We ran DFT-r2SCAN on Ni3Si3Ti2Zr [#156] (+3% biaxial strain in (0001), no Poisson relaxation) and found that its mean distance to the nearest neighbour is 2.414 Å, its shortest distance from Zr to its first shell of neighbours is 2.526 Å and its longest distance from Zr to its first shell of neighbours is 2.550 Å.
We ran DFT-r2SCAN on GeNi5 [#65] (at the lattice parameters of Ni5Si) and found that its mean distance to the nearest neighbour is 2.433 Å and its mean distance from the Ge site to its 12 nearest neighbours is 2.457 Å.
When AgCs2F6Ga [#164] (at the lattice parameters of AgTl2GaF6) is calculated with DFT-r2SCAN, the mean distance to the nearest neighbour is 2.170 Å and the mean distance from the Cs site to its 9 nearest neighbours is 3.057 Å.
We ran DFT-r2SCAN on Cu3GeZn2 [#166] (at the lattice parameters of Mg2Cu3Ge) and found that its mean distance to the nearest neighbour is 2.599 Å and its mean distance from the Zn site to its 16 nearest neighbours is 2.952 Å.
When HgSc2Se2Te2 [#5] (+3% biaxial strain in (001), no Poisson relaxation) is calculated with DFT-r2SCAN, the mean distance to the nearest neighbour is 2.671 Å, the shortest distance from Te to its first shell of neighbours is 2.806 Å and the longest distance from Te to its first shell of neighbours is 2.834 Å.
We ran DFT-r2SCAN on Al2GeSe [#122] (+3% biaxial strain in (001), no Poisson relaxation) and found that its mean distance to the nearest neighbour is 2.505 Å, its shortest distance from Se to its first shell of neighbours is 2.608 Å and its longest distance from Se to its first shell of neighbours is 2.608 Å.
We ran DFT-r2SCAN on ClO4Rb [#121] (at the lattice parameters of KO4Cl) and found that its mean distance to the nearest neighbour is 1.665 Å and its mean distance from the Rb site to its 8 nearest neighbours is 2.820 Å.
When ordered Zn0.5Cd0.5O [#123] (+3.6% axial strain along [001] at fixed cross-section) is calculated with DFT-r2SCAN, the mean distance to the nearest neighbour is 2.264 Å, the shortest distance from Zn to its first shell of neighbours is 2.264 Å and the longest distance from Zn to its first shell of neighbours is 2.339 Å.
When Ca2NiPd [#225] (at the lattice parameters of Ca2PtPd) is calculated with DFT-r2SCAN, the mean distance to the nearest neighbour is 3.011 Å and the mean distance from the Ni site to its 8 nearest neighbours is 3.011 Å.
When PdPt6Ti [#123] (+2% biaxial strain in (001), no Poisson relaxation) is calculated with DFT-r2SCAN, the mean distance to the nearest neighbour is 2.784 Å, the shortest distance from Ti to its first shell of neighbours is 2.768 Å and the longest distance from Ti to its first shell of neighbours is 2.834 Å.
We ran DFT-PBEsol on Al4LuS8Sc [#12] (at the lattice parameters of LuScIn4S8) and found that its mean distance to the nearest neighbour is 2.547 Å and its mean distance from the Al site to its first shell of neighbours is 2.569 Å.
When O8Pb3Ta2 [#166] (at the lattice parameters of Ba3Ta2O8) is calculated with DFT-HSE06, the mean distance to the nearest neighbour is 1.981 Å and the mean distance from the Pb site to its first shell of neighbours is 2.602 Å.
When Al2As7Ga4In [#160] (at the lattice parameters of InGa4Al2P7) is calculated with DFT-r2SCAN, the mean distance to the nearest neighbour is 2.376 Å and the mean distance from the As site to its 4 nearest neighbours is 2.394 Å.
We ran DFT-r2SCAN on Al4As3Sb [R3m] (on the lattice of Ga4As3Sb) and found that its mean distance to the nearest neighbour is 2.474 Å and its mean distance from the Al site to its 4 nearest neighbours is 2.508 Å.
We ran DFT-r2SCAN on AlRu [#198] (at the lattice parameters of PtAl) and found that its mean distance to the nearest neighbour is 2.482 Å and its mean distance from the Ru site to its 7 nearest neighbours is 2.617 Å.
When Cd3ZnSe3Te [Cm] (+1.5% uniaxial strain along [100], other dimensions held) is calculated with DFT-HSE06, the mean distance to the nearest neighbour is 2.611 Å, the shortest distance from Te to its first shell of neighbours is 2.659 Å and the longest distance from Te to its first shell of neighbours is 2.825 Å.